formula, system, method, remark, total energy difference with respect to the polar Pca2_1 polymorph [meV per formula unit]
"co-substituted orthorhombic HfO2 (space group Pbcn, No. 60) with 3.12% Y occupancy of the cation sites and 1.56% H occupancy of the anion sites", "stress-free, one quasi-random Hf31YO63H cell", DFT-PBEsol, not checked against measurements, 72.3
antipolar o-Hf0.5Zr0.5O2 (Pbca) with 6.25% of cation sites occupied by Ge and 6.25% by Ti, "stress-free, one quasi-random Hf14Zr14Ge2Ti2O64 cell", DFT-PBEsol, not checked against measurements, 16.9
"tetragonal P42/nmc ZrO2 with Ga and V substituting 3.12% and 3.12% of the cations, respectively", "stress-free, one quasi-random Zr30GaVO64 cell", r2SCAN+rVV10, this method missed its lab check, -9.2
antipolar orthorhombic (Pbca) Hf0.5Zr0.5O2 with Al on 12.5% of the cation sites and Mo on 6.25% of the cation sites, "stress-free, one quasi-random Hf13Zr13Al4Mo2O64 cell", r2SCAN+rVV10, not checked against measurements, 30.0
antipolar orthorhombic (Pbca) ZrO2 with Gd on 12.5% of the cation sites and F on 6.25% of the anion sites, "stress-free, one quasi-random Zr28Gd4O60F4 cell", r2SCAN+rVV10, not checked against measurements, -10.3
"P42/nmc Hf0.5Zr0.5O2 containing 6.25 cation% La, compensating O vacancies on 1.56% and further uncompensated O vacancies on 3.12% of the O sites", "stress-free, one quasi-random Hf15Zr15La2O61 cell", DFT-PBEsol, "the same calculation in r2SCAN+rVV10 missed its lab check; the tetragonal cell is distorted, and is tetragonal only on average", 10.2
monoclinic (P21/c) ZrO2 where Sc occupies 3.12% of the cation sites and Cl occupies 1.56% of the anion sites, "stress-free, one quasi-random Zr31ScO63Cl cell", r2SCAN+rVV10, not checked against measurements, -34.8
monoclinic (P21/c) ZrO2 with Ga on 9.38% of the cation sites and V on 9.38% of the cation sites, "stress-free, one quasi-random Zr26Ga3V3O64 cell", r2SCAN+rVV10, not checked against measurements; the polar phase is strongly distorted, -28.5